compound; case; method; Si–O_LG distance (LG: leaving group) [angstrom]; absolute value of the imaginary frequency [cm⁻¹]
the second transition state in the aqueous cleavage of the Si-O bond of Si(OH)3-OH by water; "4 further explicit waters, in pure water, associative path; at this point: 2 H transfers"; B3LYP-D4/C-PCM; 1.794; 478